Calculated properties

According to DFT-PBE, a (001)-oriented Cu2KS2 surface in I4/mmm has a work function φ of 2.0 eV.
According to DFT (r2SCAN), the (102) surface of MoGe2 in Pnma has a work function φ of 4.5 eV.
According to DFT-PBE, a (111)-oriented GaTh surface in Cmcm has a work function φ of 3.6 eV.
At the DFT-PBE level, a (001)-oriented Ga2Ir2Ba surface in I4/mmm shows a work function φ of 1.9 eV.
According to r2SCAN+rVV10, a (103)-oriented tetragonal Ni2BaAs2 surface in I4/mmm (NM calculation) has a work function φ of 3.6 eV.
At the DFT (r2SCAN) level, a (001)-oriented Os2KB2 surface in I4/mmm shows a work function φ of 1.1 eV.
According to r2SCAN+rVV10, a (110)-oriented PtBaP surface in P213 has a work function φ of 2.0 eV.
At the DFT-PBE level, a (010)-oriented ZrGeTe surface in Cmcm shows a work function φ of 4.7 eV.
According to DFT-PBE, a (001)-oriented La3CsSbTe surface in I4/mmm has a work function φ of 2.1 eV.
According to DFT (r2SCAN), a (111)-oriented AgSe surface in Fm-3m has a work function φ of 5.6 eV.
According to r2SCAN+rVV10, a (0001)-oriented Ti3As2S6 surface in R-3m has a work function φ of 5.3 eV.
According to DFT (r2SCAN), the (110) surface of Ir2ZnAl in Fm-3m has a work function φ of 5.0 eV.
According to r2SCAN+rVV10, the (110) surface of NaLiPtSb in F-43m has a work function φ of 3.1 eV.
According to r2SCAN+rVV10, a (100)-oriented PbPdY surface in F-43m has a work function φ of 4.1 eV.
According to r2SCAN+rVV10, a (111)-oriented surface of damiaoite (In2Pt) has a work function φ of 4.3 eV.
According to r2SCAN+rVV10, a (010)-oriented WHfAs4 surface in Cm has a work function φ of 4.7 eV.
At the r2SCAN+rVV10 level, a (110)-oriented CoThSi surface in I41md shows a work function φ of 3.4 eV.
At the r2SCAN+rVV10 level, a (331)-oriented SnIrY2 surface in Fm-3m shows a work function φ of 3.8 eV.
At the DFT (r2SCAN) level, the (111) surface of AgTe in Fm-3m shows a work function φ of 5.1 eV.
According to DFT-PBE, a (010)-oriented Ir5Ac2B4 surface in Fmmm has a work function φ of 2.7 eV.
At the r2SCAN+rVV10 level, a (20-1)-oriented iridium diboride surface in C2/m shows a work function φ of 5.8 eV.
At the DFT (r2SCAN) level, a (10-10)-oriented NiBa2Si3 surface in P-62m (NM calculation) shows a work function φ of 2.2 eV.
According to DFT (r2SCAN), a (10-17)-oriented ThAcN2 surface in R-3m has a work function φ of 2.3 eV.
According to r2SCAN+rVV10, a (110)-oriented GaPtLi2 surface in F-43m has a work function φ of 3.9 eV.
At the DFT-PBE level, a (112)-oriented Ga2Sc2Ba surface in I4/mmm shows a work function φ of 3.2 eV.
According to DFT (r2SCAN), the (001) surface of AcOsSi in P4/nmm has a work function φ of 2.3 eV.
According to DFT-PBE, a (110)-oriented La3Sb surface in Pm-3m has a work function φ of 2.7 eV.
According to r2SCAN+rVV10, the (110) surface of YPdPo in F-43m has a work function φ of 3.8 eV.
At the r2SCAN+rVV10 level, the (111) surface of RhH2 in Fm-3m shows a work function φ of 5.4 eV.
According to DFT-PBE, a (010)-oriented Cu8SrCs surface in Cmcm has a work function φ of 1.7 eV.
At the DFT (r2SCAN) level, a (10-12)-oriented Sn2Pt6P surface in P-62m shows a work function φ of 4.8 eV.
According to DFT (r2SCAN), a (110)-oriented PtIrSi3 surface in Pnma has a work function φ of 4.8 eV.